DFT results

Within PBEsol+DMFT at 600 K, paramagnetic, VO (vanadium(II) oxide) [Amm2, orthorhombic] (double counting: following, kelvin: 600) is found to have a paramagnetic DMFT band gap of 1.8 eV, a maximum persistent local moment μ_loc (one Cartesian component, paramagnetic DMFT) of 2.8 Bohr magnetons and a maximum DMFT instantaneous local moment √⟨m_z²⟩ of 2.92 Bohr magnetons.

orthorhombic sodium perchlorate [Cmcm, orthorhombic] was studied in optB86b-vdW, where its density equals 2.53 g/cm3 and its E_hull (compound itself excluded from the hull) equals 92 meV/atom. When NaClO4 (Cmcm) is measured, the density is 2.499 g/cm³.